Calculated properties

In₃P₂As (No. 164); DFT (r2SCAN); product of resistivity and electron mean free path along the c direction: 12.07 10⁻¹⁶ Ω m²
ordered Mo₀.₇₅W₀.₂₅O₃ (No. 8), -1.2% (001) biaxial strain; DFT-PBEsol; mean atomic volume: 13.9 A^3/atom
GaSrB₂O₆ (No. 148), +0.5% (0001) biaxial strain; hybrid DFT (HSE06); density of states N(E) averaged over approximately E_F ± 0.2 eV: 0.575 states/eV per atom; ΔE vs. the undeformed cell: 0.437 meV/atom; average in-plane normal stress (+ tensile, − compressive): 1.054 GPa
ZnAg₂GeTe₄ (No. 121); DFT (LDA); E_f: -0.08 eV per atom
B19 IrW (No. 51), -2.25% (010) biaxial strain, out-of-plane dimension fixed; hybrid DFT (HSE06); density of states N(E) averaged over approximately E_F ± 0.2 eV: 0.443 states/eV per atom; Fermi velocity averaged over the Fermi surface: 6.875 10⁵ m/s; ΔE vs. the undeformed cell: 45.70 meV/atom; average in-plane normal stress (+ tensile, − compressive): -23.46 GPa
ordered InAs₀.₈P₀.₂ (No. 44); DFT-PBEsol; speed of sound (shear waves, polycrystal): 2.251 km/s; Debye temperature from elastic constants: 247.5 K
BAl4As4Sb (I-4m2), +4.5% shear strain between [100] and [001]; vdW-DF2 (remark: without LO-TO splitting); highest Γ-point phonon frequency: 521 cm⁻¹
CdZn5S4Se2 (P3m1), at 1 GPa; DFT (r2SCAN); calculated minimum direct band gap: 1.961 eV